DFT results

At the HSE06 on r2SCAN geometries level, an In atom (bonded to 5 O at 2.11 to 2.21 Å) in amorphous In-Ga-Zn oxide (In:Ga:Zn = 10:1:1) (defect-free, quenched sample 4) (remark: such values missed their lab check, which had only other elements; a learned potential made the glass; the sign means little, as η is near 1) shows a ¹¹⁵In quadrupolar coupling constant C_Q of -262 MHz. At the LAK on r2SCAN geometries level, an In atom (bonded to 5 O; 3.14 Å from the defect) at an O vacancy holding one H (charge -1; as H on metal; the missing O was bonded to 1 In, 1 Ga and 1 Zn; nearest metals In at 2.2 Å, In at 2.6 Å, Ga at 3.3 Å, Zn at 3.6 Å and Ga at 3.8 Å) in amorphous In-Ga-Zn-O (In:Ga:Zn = 2:1:1) (remark: such values missed their lab check, which had only other elements; a learned potential made the glass; it may ionize in a larger cell; metals trap two of the electrons, and in HSE06 such forms are almost never as stable as charge +1; includes a lasting rearrangement of the glass) shows a ¹¹⁵In quadrupolar coupling constant C_Q of 302 MHz. According to LAK on r2SCAN geometries, an In atom (bonded to 5 O; 3.66 Å from the defect) at interstitial H (charge +1; as a hydroxyl; nearest metals Ga at 2.5 Å, Zn at 2.5 Å, Zn at 2.5 Å, Zn at 2.6 Å and Ga at 3.0 Å) in InGaZnO4 in the amorphous state (remark: such values missed their lab check, which had only other elements; a learned potential made the glass) has a ¹¹⁵In quadrupolar coupling constant C_Q of 211 MHz. At the r²SCAN level, an In atom (bonded to 5 O and 1 H; to 6 O without the defect; 1.90 Å from the defect) at an O vacancy holding one H (charge +1; as H on metal; the missing O was bonded to 2 In and 1 Ga; nearest metals In at 2.0 Å, In at 2.2 Å, Ga at 2.9 Å, In at 3.3 Å and In at 3.9 Å) in amorphous In-Ga-Zn oxide (In:Ga:Zn = 4:1:1) (remark: such values missed their lab check, which had only other elements; a learned potential made the glass; includes a lasting rearrangement of the glass) shows a ¹¹⁵In quadrupolar coupling constant C_Q of -159 MHz and a η (EFG) of 0.77.